[r2SCAN, intrinsic part, bands filled at 300 K] yttrium platinum selenide (YPtSe) [#129]: intrinsic spin Hall conductivity calculated with r²SCAN = 55 ħ/e S/cm
[r2SCAN+rVV10] GaSi4As [P63mc]: cell volume per atom = 20.8 Å3/atom
[r2SCAN with the gap of HSE06, with independent particles] γ-Bi2O6W: film extinction coefficient at 532 nm = 0.00, film refractive index at 532 nm = 2.45
[DFT (r2SCAN)] AsCu2S4Tl [#40], temperature: 300: c-axis phonon thermal conductivity κph at T = 300 K (Boltzmann transport equation, r²SCAN meta-GGA) = 0.54 W m-1 K-1